At the r²SCAN + Landauer transport level, the Σ3 (110) twist grain boundary in fcc Al (remark: this method missed its lab check) shows a specific resistance of 0.406 fΩ m², an average reflection probability R of 35.6 % and a Landauer conductance divided by cross-sectional area of 0.8787 ×10¹⁵ S/m².
At the PBEsol with spin–orbit coupling + Landauer transport level, an asymmetric Σ3 (55-4)/(-1-18) grain boundary with a [1-10] tilt axis in bcc Ta (remark: the same calculation in r2SCAN missed its lab check) shows a specific resistance of 0.507 fΩ m², an average electron reflection coefficient, incident from the (55-4) grain of 46.8 %, an average electron reflection coefficient, incident from the (-1-18) grain of 48.1 % and a Landauer conductance divided by cross-sectional area of 0.9357 ×10¹⁵ S/m².